First-principles data

DFT-r2SCAN predicts that Pb4SnS2Te3 (I4mm) (-1.6% equibiaxial strain in (001)) has a volume of 30.8 Å³/atom. r2SCAN+D3(BJ) predicts that silicon diselenide (SiSe2) (Ibam) (+1.5% uniaxial deformation along [100], cell otherwise fixed) (remark: doubtful: it relaxed to a cell whose proportions differ from the given one's by over 8%) has a mean electron effective mass of 0.70 m_e. DFT-HSE06 predicts that NbKN2 (Fd-3m) has a calculated band gap of 2.43 eV. vdW-DF-cx predicts that AgAuBr5 (C2/m) has a density of states within about 0.2 eV of the Fermi level of 0.470 states/eV per atom.